First-principles data

Ga3BiSe2Te4 in No. 160 was studied in rev-vdW-DF2, where its density equals 6.724 g/cm³, its mean distance to the nearest neighbour equals 2.810 Å, its lattice constant a equals 4.051 Å, its lattice constant c equals 56.64 Å and its mean distance from the Ga site to its 6 nearest neighbours equals 2.824 Å.

Within DFT-PBE, VTaS5 in No. 6 is found to have a volume of 27.7 Å³/atom.

HgPbS2 in No. 187 was studied in optB86b-vdW (remark: doubtful: it includes the strain energy of another functional's geometry), where its formation energy equals -0.16 eV/atom.

Within DFT (r2SCAN), MoNbTiSi6 in No. 3 is found to have a density of states within about 0.2 eV of the Fermi level of 0.309 states/eV per atom.

Within DFT-PBE, SnZrPb2O6 in No. 107 (remark: doubtful: it includes the strain energy of another functional's geometry) is found to have a formation energy of -1.88 eV/atom.

Within DFT-PBE, AlScN2 in No. 166 (+2% biaxial (11-20) strain at constant perpendicular cell length) is found to have a hole mass (harmonic mean over directions) of 0.472 m_e, an energy relative to the unstrained cell of 12.87 meV/atom and a mean in-plane stress, positive in tension of 10.11 GPa.

Ti2SrBaO6 in No. 225 (+1% biaxial strain parallel to (110)) was studied in DFT-PBE, where its density equals 5.372 g/cm³, its mean distance to the nearest neighbour equals 2.163 Å, its shortest distance from Sr to its first shell of neighbours equals 2.805 Å, its longest distance from Sr to its first shell of neighbours equals 2.849 Å and its strain normal to the (110) plane equals -0.572 %.

Ge6TeSe5 in Cm (+1.2% uniaxial strain along [001]) was studied in DFT-PBEsol, where its lattice constant a equals 6.986 Å, its lattice constant b equals 11.84 Å, its lattice constant c equals 6.938 Å, its density equals 5.857 g/cm³, its mean distance to the nearest neighbour equals 2.664 Å and its shortest distance from Te to its first shell of neighbours equals 2.802 Å.

VWO4 in No. 65 (at p = 8 GPa) was studied in RPBE, where its density of states within about 0.2 eV of the Fermi level equals 0.598 states/eV per atom.

InBAsSb in No. 160 was studied in PET-MAD-S 1.6 (machine-learned potential), where its shear modulus (Hill average) equals 41.82 GPa, its Young's modulus (Hill average) equals 103.6 GPa, its elastic constant C11 equals 116.5 GPa, its elastic constant C12 equals 31.74 GPa, its elastic constant C13 equals 34.92 GPa and its elastic constant C33 equals 167.2 GPa.

PbTlI3 in No. 63 was studied in DFT (LDA), where its formation energy equals -0.89 eV/atom.

Within DFT-PBEsol, Mo2HfN3 in No. 194 (+3% biaxial strain parallel to (11-20)) is found to have a density of states within about 0.4 eV of the Fermi level of 0.355 states/eV per atom, an energy relative to the unstrained cell of 39.01 meV/atom and a mean in-plane stress, positive in tension of 19.83 GPa.